First-principles data

CaZn3(CO3)4 (R32), (01-12) surface, ending in O over O, ZnC, O and O by r²SCAN -> empty surface states below conduction bottom 0.16 eV, tensile surface stress averaged over directions 1.0 N/m
GdOI (P4/nmm) by r²SCAN+rVV10 -> calculated least direct gap 3.55 eV, calculated band gap with spin-orbit coupling 3.16 eV
GaAs, point defect K_i by HSE -> transition level below conduction band (+1/0) 0.00 eV
scheelite-type LuVO4 (I41/a), interstitial H by DD-RSH-CAM -> transition level above valence band (+1/0) 2.47 eV, transition level below conduction band (+1/0) 2.89 eV